r²SCAN+rVV10 predicts that Ni/Ag(111) (single adatom, 3% biaxial tensile strain) has a d_min(adatom–Ag) at the saddle point of the lowest-energy hopping path of 2.47 angstrom, a vertical distance above the clean surface's outermost atom at the saddle of the minimum-barrier hop of 1.73 angstrom, a Bader partial charge at the lowest-barrier hop's transition state of 0.10 e and an unsigned Hirshfeld spin moment of the adatom in the transition state for the easiest hop of 1.11 Bohr magnetons.

GGA-PBEsol predicts that a stepped V(110) surface with a single Mn adatom at a close-packed step (remark: the same calculation in r2SCAN+rVV10 missed its lab check on metal adatoms; functionals disagree on its spin) has an adatom binding energy at the foot of the step, relative to the free atom (negative if bound) of -4.447 eV.

PBEsol on HSE06 geometries gives the O–Si complex (O_P–Si_Ga) in zinc-blende GaP in F-43m (charge +1, spin 1/2, about Cs symmetry, nucleus: P with 4 Ga at 2.33 to 2.37 Å, 2.33 Å from the atom with the most spin, mean of 2 alike) (remark: this charge is never the stable one; the isotropic part lacks core polarization; in a test radical the isotropic part was over 25% off the all-electron value) an isotropic ³¹P hyperfine coupling constant of 36.7 MHz and a ³¹P anisotropic hyperfine coupling constant b (A∥ = a + 2b) of 9.87 MHz.

DD-RSH-CAM gives W in an interstitial position (W_i) in bixbyite La2O3 (remark: a lower state may be missing; spin-orbit coupling matters here, and is left out; less sure for a partly filled d or f shell; r2SCAN misplaces the host's 4f levels; the host's gap may be too wide; this method missed its lab check) a charge-state transition level (0/1+) referenced to the VBM of 5.01 eV and a donor ionization energy (0/1+) of 1.21 eV.

HSE predicts that the As–Mn complex (As_N–Mn_Ga) in wurtzite GaN (charge -1, spin 5/2, about C3v symmetry, nucleus: Mn with 3 N at 2.05 Å and 1 As at 2.35 Å, part of the defect and with the most spin) (remark: not checked against measurements) has a ⁵⁵Mn NQCC (eQV_zz/h) of 37.9 MHz and an EFG asymmetry parameter η of 0.00.

r²SCAN predicts that W impurity in the Σ17 (410)/[001] symmetrical tilt grain boundary of fcc Cu (solute on the Cu site 1.9 Å away from the interface plane, boundary area of 0.79 nm² per solute atom) (remark: this method missed its lab check) has a segregation energy from substitutional solution in bulk copper (negative when the solute is bound) of -0.21 eV.

r²SCAN predicts that Cl bound to the Ti vacancy in hexagonal TiB2 in P6/mmm (Cl adjacent to 6 B and 2 Ti, including the cost of creating the vacancy, HCl as Cl source with H2 as by-product, elemental reservoir for the removed Ti) (remark: not checked against measurements) has a solution energy without ZPE correction of 11.44 eV and a ZPE-corrected solution energy of 11.44 eV.

HSE predicts that Zn-site Pd (Pd_Zn) in cubic ZnS (remark: a charge may not be stable) has a lowest charge state that is stable of -2 e.

HSE06 on r²SCAN geometries gives an O atom (bonded to 3 In and 1 Ga; 2.61 Å from the defect) at an O vacancy holding one H (charge -1; as H on metal; the missing O was bonded to 2 Ga; nearest metals Ga at 1.4 Å, Ga at 1.7 Å, Ga at 2.6 Å, In at 2.9 Å and In at 3.5 Å) in non-crystalline In-Ga oxide of metal composition In:Ga = 1:2 (remark: such values missed their lab check; a learned potential made the glass; metals trap two of the electrons, and in HSE06 such forms are almost never as stable as charge +1) a C_Q(¹⁷O) of 3.52 MHz.

ωB97X-D3(BJ) gives the transition state of the gas-phase ligand exchange Ru(C2H5)Cp(CO)2 + TiCl4 → RuCpCl(CO)2 + Ti(C2H5)Cl3 (singlet path) a Ti-C distance (forming bond) of 2.11 angstrom and a MBO of the forming Ti–C bond of 0.98.

DD-RSH-CAM gives Mg-site P (P_Mg) in tetragonal ordered Mg0.5Zn0.5Se in P-4m2 (atomically ordered alloy) a shortest P–Se bond length, q = 0 of 2.37 angstrom, a magnitude of the P displacement from its lattice site for defect charge 0 of 1.13 angstrom, a shortest P–Se bond length, q = -1 of 2.39 angstrom and a magnitude of the P displacement from its lattice site for defect charge -1 of 0.88 angstrom.

HSE06 ΔSCF on r²SCAN geometries predicts that a Zn atom (neighbours O at 1.92, 1.95 and 1.98 Å; H at 1.77 Å; nearest metal In at 2.98 Å; 1.76 Å from the defect) at an O vacancy holding one H (charge -1; as H on metal; the missing O was bonded to 4 In; nearest metals In at 1.7 Å, In at 1.8 Å, In at 2.2 Å, In at 2.4 Å and Zn at 3.2 Å) in amorphous In-Ga-Zn oxide (In:Ga:Zn = 5:1:3) (remark: not checked against measurements; a learned potential made the glass; it may ionize in a larger cell; metals trap two of the electrons, and in HSE06 such forms are almost never as stable as charge +1; without the cell's charged background, about 0.2 eV higher per unit of positive charge) has a Zn 2p chemical shift in binding energy, referenced to the average of all Zn sites in the defect-free film of -0.21 eV.

rev-vdW-DF2 predicts that Ni substituting for one Al atom in the outermost atomic layer of Al-terminated NiAl(100) (remark: this method missed its lab check on pure metals; the clean slab may be magnetic) has a ΔE_subst with ferromagnetic Ni(s) as source and Al(s) as sink of 0.20 eV.

rev-vdW-DF2//r²SCAN+rVV10 predicts that the removal of one surface atom as AlCl3(g) on surface obtained from clean α-Al2O3(1-102) by exchanging 4.1 O/nm² for 2 Cl apiece (1.22 nm² slab cell) (remark: not checked against measurements; a rebuilt layer, which a real surface needn't reach; an upper bound) has a ΔE_rem (minimum over sites found, any ligands supplied by the surface) of 3.45 eV.

r²SCAN on r²SCAN+rVV10 geometries gives the reaction La-O + CH3OH → La-OCH3 + H-O of one molecule with one La-O bond in amorphous La2Si2O7 network (lowest value found among bonds of this type) (remark: the same calculation in r2SCAN+rVV10 missed its lab check on reaction energies; a learned potential made the glass; the search is unsure in glasses with a metal; the attacked bond doesn't fully break) a ΔE_rxn (vs. free molecule + empty glass, negative = favourable) of -0.66 eV.

r²SCAN on HSE06 geometries predicts that the Ti–Zr complex (Ti_Hf–Zr_Hf) in monoclinic HfO2 in P21/c (charge -2, spin 1, about C1 symmetry, nucleus: Ti with 7 O at 2.14 to 2.34 Å, part of the defect and with the most spin) has a site spin magnetisation (Voronoi-cell integration) of 1.511 electrons.

r²SCAN predicts that decohesion between adjacent (110) planes in orthorhombic NiSi in Pnma (MnP prototype, b < a < c, corrugated fracture plane whose two sides interlock by 0.40 Å, Si outermost on each face) (remark: not checked against measurements; this cut was chosen for its relaxed work, and a flat one may break fewer bonds) has a rigid decohesion energy (sum over both surfaces, no relaxation) of 4.67 J/m², a theoretical cohesive strength for rigid-block separation of 28.8 GPa, a displacement jump at peak traction of 0.6 angstrom and an unrelaxed cleavage energy per broken bond of 0.55 eV.

r²SCAN+rVV10 on rescaled rev-vdW-DF2 geometries gives outward N diffusion at the Si-terminated (112) surface of tetragonal WSi2 (N coverage 4.8 atoms/nm² (4 per cell), most weakly bound atom moving from its most stable subsurface site (depth ≤ 2.15 Å) to its most stable surface site, the rest staying adsorbed) (remark: not checked against measurements; the saddle leads to a state with a displaced host atom) a ZPE-uncorrected overall barrier of 0.26 eV.

r²SCAN on HSE06 geometries gives Ti-site Tc (Tc_Ti) in rutile (TiO2) (charge +2, spin 1/2, about C2 symmetry, nucleus: Tc with 6 O at 1.74 to 2.12 Å, part of the defect and with the most spin) a site spin magnetisation (Voronoi-cell integration) of 0.774 electrons.

HSE predicts that interstitial H near the interface of monoclinic ZrO2(001) on amorphous SiO2 (0.4 Å into the amorphous SiO2 from interface 1, bonded to 1 O at charge +1, bonded to 2 Zr at charge -1) (remark: one site in one model; the H stays a proton, with its electrons on the stack's own atoms; this method missed its lab check) has an isotropic part of the 91Zr hyperfine tensor at the atom with the largest spin, charge state 0 of 45.9 MHz.

PBE0-D3(BJ)/SMD//B3LYP-D4 predicts that the aqueous cleavage of the Ge-H bond of GeH(GeH3)2-H (a cluster model of germanium) by NH2O⁻ (3 further explicit waters, etchant at 1 mol/L, associative path) (remark: this method missed its lab check; the change with temperature is unreliable; ωB97M-V's barriers for Ge and SiGe are far above those from measured etch rates) has a log10(k_Eyring/s⁻¹) per bond at 80 °C with 1 mol/L etchant of -5.9.

harmonic transition-state theory on rev-vdW-DF2 predicts that the reaction Ir(C2H4)2(acac)* + O* → Ir(CH3C(O)CHC(CH2)O)(C2H4)2* + OH* on Ir(100) (acac: acetylacetonate) (remark: this method missed its lab check on barriers; a bond is so stretched that an adsorbate may be little more than its pieces) has a log10 of the site-normalized backward rate constant in s⁻¹ at unit coverages, 300 °C of -1.6.

r²SCAN predicts that an O atom (bonded to 3 Ga; 3.88 Å from the defect) at interstitial H (charge +1; as a hydroxyl; nearest metals Ga at 2.3 Å, Ga at 2.6 Å, Ga at 2.8 Å, Ga at 2.8 Å and Ga at 2.8 Å) in non-crystalline In-Ga oxide of metal composition In:Ga = 1:5 (remark: such values missed their lab check; a learned potential made the glass) has a C_Q(¹⁷O) of 6.00 MHz and an EFG asymmetry parameter η of 0.47.

r²SCAN predicts that substitutional Be on the Si site at the 90° Shockley partial dislocation in cubic Si in Fd-3m (Burgers vector 1/6⟨112⟩, line along ⟨110⟩, glide plane (111), core structure: glide set, with the double-period reconstruction, one defect per 15.4 Å of line) (remark: this method missed its lab check) has an Eb to the dislocation (Eb > 0 attractive), EF at midgap, q_core = -1, q_bulk = -2 of 0.48 eV, a defect–dislocation binding energy for q = 0, positive for attraction of 0.72 eV, a defect–dislocation binding energy for q = -1, positive for attraction of 0.58 eV and a defect–dislocation binding energy for q = -2, positive for attraction of 0.29 eV.

HSE06 on r²SCAN geometries gives hexagonal GaN (P63mc) with F substituting for 6.25% of the N atoms (2.7×10²¹ cm⁻³) (neutral-dopant supercell, cell held at the pristine r2SCAN lattice, mirror-only site symmetry, spin-orbit coupling omitted) (remark: not checked against measurements; another form is close in energy, and other methods may prefer it; one dopant per cell can't show mixed charge states) a number of free charge carriers in the host bands per impurity atom of 0.00.

r²SCAN gives an O atom (bonded to 2 In and 2 Zn at 2.03 to 2.20 Å) in amorphous indium gallium zinc oxide with an atomic ratio of In:Ga:Zn = 1:3:6 (defect-free, melt-quenched sample 5) (remark: such values missed their lab check; a learned potential made the glass) a C_Q(¹⁷O) of -3.13 MHz and an EFG asymmetry parameter η of 0.26.

harmonic transition-state theory on optB88-vdW//rev-vdW-DF2 gives the reaction Al(MeCp)(CH3)2* → Al(CH3)2* + (MeCp)* on Al-terminated D023-ZrAl3(110) (remark: the same calculation in rev-vdW-DF2 missed its lab check on barriers; no saddle, as the path falls straight to the products) a base-10 logarithm of the forward reaction rate constant in s⁻¹ at 200 °C of 11.8, a base-10 logarithm of the forward reaction rate constant in s⁻¹ at 300 °C of 12.0, a base-10 logarithm of the forward reaction rate constant in s⁻¹ at 400 °C of 12.1, a log10 of the site-normalized backward rate constant in s⁻¹ at unit coverages, 300 °C of 8.4 and a log10 of the reactive uptake coefficient per gas-surface collision at T = 300 °C of 0.0.

HSE predicts that W on Hf's site in HfZrO4 in Pc (polar orthorhombic phase, Hf and Zr in alternate (001) planes, charge -2, spin 1, about C1 symmetry, nucleus: Zr with 7 O at 2.06 to 2.33 Å and 1 W at 2.87 Å, 2.87 Å from the atom with the most spin) (remark: hardly checked against measurements for such a metal; this charge is never the stable one; the isotropic part is numerically unsure by about 3 MHz; the isotropic part lacks core polarization) has an A(⁹¹Zr) principal value (smallest in magnitude) of -0.66 MHz, an intermediate-magnitude principal value of the ⁹¹Zr hyperfine tensor of -2.48 MHz and a zirconium-91 principal hyperfine coupling (largest in magnitude) of 4.41 MHz.

rev-vdW-DF2 predicts that chd adsorbed on Ru(0001) precovered with 2.0 CH2CHCHCH2 per nm² (1.02 nm² cell, chd: 1,3-cyclohexadiene) has a net Bader charge of the adsorbate of -0.43 e, an adsorption-induced work function shift Δφ of -0.37 eV and a highest harmonic vibrational frequency of the adsorbate of 3039 cm^-1.

HSE06 on r²SCAN geometries predicts that an O atom (bonded to 3 In and 1 Zn; 3.03 Å from the defect) at an O vacancy holding two H (charge +2; as one H on metal and a hydroxyl; the missing O was bonded to 3 In; nearest metals In at 1.9 Å, In at 2.3 Å, In at 2.7 Å, Zn at 3.3 Å and Zn at 3.4 Å) in amorphous In-Zn oxide (In:Zn = 1:1) (remark: such values missed their lab check; a learned potential made the glass; includes a lasting rearrangement of the glass) has a C_Q(¹⁷O) of 1.66 MHz.

r²SCAN+rVV10 predicts that monoclinic ZrO2 (P21/c) alloyed with Ge and Sn at 6.25% and 6.25% of the metal sites, respectively (zero pressure, one Zr28Ge2Sn2O64 SQS) (remark: not checked against measurements) has a ΔE relative to the polar Pca2_1 phase of -20.5 meV per formula unit.

r²SCAN gives vacancy-mediated migration of Cd in cubic ZrN in Fm-3m (substituting for Zr, as a complex with a vacant Zr site) (remark: not checked against measurements) an impurity–vacancy binding energy (positive if attractive) of 0.03 eV.